First-principles data

first intermediate in the aqueous cleavage of the B-O bond of B(OH)2-OSi(OH)3 (a cluster model of borosilicate glass) by HF2⁻, 6 further explicit waters, etchant at 1 mol/L, associative path; at this point: adduct by B3LYP-D4/C-PCM => B-O distance (bond to the leaving group) 1.458 Å, B-F distance (new bond) 1.467 Å, angle between the new bond and the bond to the leaving group 106 degrees
transition state of the gas-phase ligand exchange Co(acac)2 + BCl3 → Co(acac)Cl + BCl2OC(CH3)(CHC(CH3)(O)), quartet path, step 1 of 2; acac: acetylacetonate by ωB97X-D3(BJ) => B-O distance (bond that the reaction forms) 2.49 Å, B-O Mayer bond order (bond that the reaction forms) 0.09
third transition state in the aqueous cleavage of the B-O bond of B(OH)F-OSi(OH)3 (a cluster model of borosilicate glass) by water (helped by H3PO4), 3 further explicit waters, etchant at 1 mol/L, associative path; at this point: H transfer by B3LYP-D4/C-PCM => B-O distance (bond to the leaving group) 1.581 Å, magnitude of the imaginary frequency 257 cm-1
the intermediate in the aqueous cleavage of the B-O bond of B(OH)2-OSi(OH)3 (a cluster model of borosilicate glass) by OH⁻, 4 further explicit waters, etchant at 1 mol/L, associative path; at this point: adduct by B3LYP-D4/C-PCM => B-O distance (bond to the leaving group) 1.458 Å
second intermediate in the aqueous cleavage of the B-O bond of BF2-OSi(OH)3 (a cluster model of borosilicate glass) by HF with HCl, 3 further explicit waters, etchant at 1 mol/L, its parts already together, associative path; at this point: adduct by B3LYP-D4/C-PCM => B-O distance (bond to the leaving group) 1.531 Å